Calculated properties

Compound  Method  Remark  Sharvin-corrected specific resistance [fΩ m²]  Mean reflection coefficient for electrons [%]  Ballistic Landauer conductance per unit area [×10¹⁵ S/m²]
the (20-23)[1-210] symmetric tilt grain boundary in hcp Os  r²SCAN + Landauer transport  this method missed its lab check; may not be converged  0.746  51.3  0.6878